## 4H-carborundum, indium-on-silicon substitution (In_Si), 4H phase, defect on the Si h site, charge state -1, without free-carrier scattering, orientationally averaged
PBEsol (partly with r²SCAN force constants) + T-matrix and Boltzmann transport results
remark: the same calculation in r2SCAN missed its lab check on dopants that give free carriers; the defect's scattering is probably a little low; rough, as it's largely extrapolated to long waves; from a small supercell, whose images affect the defect strongly
lattice thermal conductivity at 300 K (1e21 defects/cm³): 55.2 W/(m K)